Simulation summary

Crystal, System, Functional, Remark, Shortest Co-Co bond distance [angstrom], Longest Co–Co bond [angstrom], Substrate–adsorbate bond distance d(Co–Al) [angstrom]
pristine Co(0001), "surface Co atom (bonded to 9 Co, and to Al of the adsorbate; level with the adsorbate-free surface's top heavy atom; one of 3 alike) beside reacted AlMe2Cl (split into CH3Al (on Co), CH3 (on Co) and Cl (on Co)), surface coverage 1.19 nm⁻²", r2SCAN+rVV10, other products may be lower, 2.39, 2.51, 2.41